compound; symmetry; system; functional; remark; result
HgCoZr₄; I422, tetragonal; -; rev-vdW-DF2; -; DOS within ~0.2 eV of EF 1.290 states/eV per atom
HfTi3Si4; Pmmm; -; DFT (PBE); -; DOS within ~0.2 eV of EF 0.553 states/eV per atom
W2Si3C5; I-4m2; -2% biaxial strain in the (001) plane; r2SCAN+rVV10; doubtful: the average over energy may be far from the value at the Fermi level itself, and can even change the other way; DOS within ~0.2 eV of EF 0.347 states/eV per atom
PbSnSr₂O₆; P4/mmm, tetragonal; at 6 GPa; DFT (PBE); doubtful; DOS within ~0.2 eV of EF 0.015 states/eV per atom
CaBaNI; Pmm2, orthorhombic; -; DFT (PBE); -; DOS within ~0.2 eV of EF 0.123 states/eV per atom
TiZrSi₂; Pmn2₁, orthorhombic; -4.5% uniaxial strain along [010]; TPSS; doubtful: the average over energy may be far from the value at the Fermi level itself, and can even change the other way; DOS within ~0.2 eV of EF 0.293 states/eV per atom
NbTaC₂; R3̄m, rhombohedral; -; TPSS; -; "DOS within ~0.2 eV of EF 0.336 states/eV per atom; mean Fermi speed 7.601 10⁵ m/s"
Heusler MnRu2Si; Fm-3m; -1.5% biaxial strain in the (001) plane; DFT (PBE); -; "DOS within ~0.2 eV of EF 0.557 states/eV per atom; mean Fermi speed 3.016 10⁵ m/s; DOS spin polarization near EF 95.01 %; maximum local spin moment 2.804 μB"
HfPt₄Si₃; Pm, monoclinic; -; DFT (PBEsol); -; DOS within ~0.2 eV of EF 0.358 states/eV per atom
Zr3Ti3In2C2; P4mm; -; DFT (PBEsol); -; DOS within ~0.2 eV of EF 0.664 states/eV per atom
La2Au4CdGe; R-3m; +2.4% biaxial strain in the (10-10) plane, other dimensions held; DFT (PBE); doubtful: the k-mesh, or the interpolation on it, may be too coarse; DOS within ~0.2 eV of EF 0.475 states/eV per atom
TiSTe; P3m1, trigonal; -; DFT-LDA; -; DOS within ~0.2 eV of EF 0.453 states/eV per atom
YScTi2O6; P-3m1; -; DFT (PBEsol); -; "DOS within ~0.2 eV of EF 0.466 states/eV per atom; DOS spin polarization near EF 55.13 %; maximum local spin moment 0.458 μB"
ReWSSe₃; -; 2D slab, -1.5% biaxial strain in its plane; DFT (PBEsol); -; "DOS within ~0.2 eV of EF 0.380 states/eV per atom; total energy per atom referenced to zero strain 5.573 meV per atom; mean normal membrane stress (tension positive) -2.004 N/m"
Au5Sb; R32; +1.6% biaxial strain in the (0001) plane; WC; doubtful; DOS within ~0.2 eV of EF 0.245 states/eV per atom
MoNaO₂; R3̄m, rhombohedral; -; DFT-LDA; -; "DOS within ~0.2 eV of EF 0.263 states/eV per atom; mean Fermi speed 6.338 10⁵ m/s"
Sn₂P; I4₁/amd, tetragonal; +0.75% biaxial strain in the (001) plane; RPBE; -; DOS within ~0.2 eV of EF 0.379 states/eV per atom
alpha-nickel(II) sulfide; -; -; DFT-LDA; -; "DOS within ~0.2 eV of EF 0.599 states/eV per atom; mean Fermi speed 3.661 10⁵ m/s"
Cd₂K₄CS₂; P4/mmm, tetragonal; at 2 GPa; revPBE; -; DOS within ~0.2 eV of EF 0.495 states/eV per atom
Cu₃AgNi₂; Pm, monoclinic; -; revPBE; -; DOS within ~0.2 eV of EF 0.619 states/eV per atom
ZnAg; P4/mmm, tetragonal; started as P4/mmm; DFT (PBE); -; "DOS within ~0.2 eV of EF 0.243 states/eV per atom; mean Fermi speed 14.34 10⁵ m/s"
TiWSi₂; Pmc2₁, orthorhombic; -; DFT (PBE); -; DOS within ~0.2 eV of EF 0.715 states/eV per atom
NbBiBa₂O₆; P4/mmm, tetragonal; -; DFT-LDA; -; DOS within ~0.2 eV of EF 0.113 states/eV per atom
Pt₄MgLi; P6̄, hexagonal; +2.4% biaxial strain in the (0001) plane; PW91; -; "DOS within ~0.2 eV of EF 0.536 states/eV per atom; total energy per atom referenced to zero strain 15.96 meV per atom; mean in-plane stress (negative in compression) 6.546 GPa"